First-principles data

[transition-state theory on ωB97M-V//r2SCAN+rVV10] amorphous SiO2 with 4.1 OH per nm², reaction O-H* + AlMe2(OiPr) → O-AlMe(OiPr)* + CH4 (AlMe2(OiPr) = isopropoxodimethylaluminium), 1.45 nm² cell, gas at 10 Pa (remark: r2SCAN+rVV10 missed its lab check on sticking probabilities; one patch of a glass that a learned potential made; the adsorbed and transition states count from slightly different forms of the surface; the slab has a lower form; with estimated vibrations): log10 of the rate constant from the adsorbed state in s⁻¹ at 250 °C = 4.9